When RuAuGe2 in Pmn21 is calculated with PET-OMat-S (machine-learned potential), the ΔE$_{f}$ is -0.06 eV/atom. When monoclinic Ga$_{3}$AlN$_{3}$P in No. 8 is calculated with r2SCAN+rVV10, the ΔE$_{f}$ is -0.63 eV/atom. We ran LDA on trigonal ordered Ga$_{0.5}$Al$_{0.5}$N in No. 156 (remark: doubtful: it includes the strain energy of another functional's geometry) and found that its ΔE$_{f}$ is -1.28 eV/atom. We ran PET-OMAD-S (machine-learned potential) on orthorhombic TaNbV$_{4}$N$_{6}$ in No. 38 and found that its ΔE$_{f}$ is -1.28 eV/atom. When monoclinic CSi$_{7}$ in No. 6 is calculated with PW91 (remark: doubtful: it includes the strain energy of another functional's geometry), the ΔE$_{f}$ is 0.15 eV/atom. When Nb3Co8Al in C2/m is calculated with MACE-MPA-0 (machine-learned potential), the ΔE$_{f}$ is -0.20 eV/atom. We ran PBE+D3(BJ) on rhombohedral Cd$_{2}$Hg$_{2}$SeTe$_{3}$ in No. 160 (remark: doubtful: it includes the strain energy of another functional's geometry) and found that its ΔE$_{f}$ is -0.24 eV/atom. When orthorhombic AlCu in No. 59 is calculated with PBE+D4 (remark: doubtful: it includes the strain energy of another functional's geometry), the ΔE$_{f}$ is -0.15 eV/atom. Experiment gives AlCu (C2/m) a formation enthalpy of -9.8 kcal/mol (298 K). When monoclinic ordered Ge$_{0.5}$Si$_{0.5}$O$_{2}$ in No. 4 is calculated with SevenNet-0+D3(BJ) (machine-learned potential), the ΔE$_{f}$ is -2.27 eV/atom. When orthorhombic Zn$_{2}$SiO$_{4}$ in No. 55 is calculated with SevenNet-0 (machine-learned potential), the ΔE$_{f}$ is -1.88 eV/atom. In the lab, Zn2SiO4 (R-3) shows a formation enthalpy of -1636.7 kJ/mol (298 K). When rhombohedral LiGaS$_{2}$ in No. 160 is calculated with MACE-MPA-0 (machine-learned potential), the ΔE$_{f}$ is -0.86 eV/atom. We ran PET-OMat-S (machine-learned potential) on RuAg2 in Fm-3m and found that its ΔE$_{f}$ is 1.06 eV/atom. We ran MS2 on tetragonal ordered Cs$_{0.5}$K$_{0.5}$ in No. 123 (remark: doubtful: it relaxed to a cell whose proportions differ from the given one's by over 8%) and found that its ΔE$_{f}$ is 0.00 eV/atom. When monoclinic In$_{3}$GaTeSe$_{3}$ in No. 8 is calculated with PBE+D3(BJ), the ΔE$_{f}$ is -0.43 eV/atom. We ran PET-OMat-S (machine-learned potential) on RbK3Se2Br12 in P-4m2 and found that its ΔE$_{f}$ is -1.04 eV/atom. When orthorhombic ordered NiSi$_{0.5}$Ge$_{0.5}$ in No. 26 is calculated with PBEsol (remark: doubtful: it includes the strain energy of another functional's geometry), the ΔE$_{f}$ is -0.46 eV/atom. When monoclinic Bi$_{4}$SeS$_{4}$Te in No. 8 is calculated with PBE (remark: doubtful: it includes the strain energy of another functional's geometry), the ΔE$_{f}$ is -0.28 eV/atom. When a sheet of GaAsP2Se6 in R3 (1 layer) is calculated with r2SCAN+rVV10 (remark: doubtful: it includes the strain energy of another functional's geometry), the ΔE$_{f}$ is -0.03 eV/atom. When a sheet of rhombohedral ordered In$_{0.5}$Ga$_{0.5}$Se in No. 160 (1 ML) is calculated with PBE+D3(BJ), the ΔE$_{f}$ is -0.44 eV/atom. When orthorhombic ordered Hf$_{0.5}$Ti$_{0.5}$Si$_{2}$ in No. 22 is calculated with PBE (remark: doubtful: it includes the strain energy of another functional's geometry), the ΔE$_{f}$ is -0.51 eV/atom. We ran LDA on tetragonal Sr$_{2}$HfSnO$_{6}$ in No. 87 (remark: doubtful: it includes the strain energy of another functional's geometry) and found that its ΔE$_{f}$ is -3.17 eV/atom. When monoclinic HfTiMo$_{2}$Si$_{4}$ in No. 12 is calculated with r2SCAN, the ΔE$_{f}$ is -0.39 eV/atom. We ran PET-OMat-S (machine-learned potential) on ScInN2 in R-3m and found that its ΔE$_{f}$ is -0.82 eV/atom. When monoclinic NiAl$_{2}$In in No. 10 is calculated with PET-OMat-S (machine-learned potential), the ΔE$_{f}$ is 0.00 eV/atom.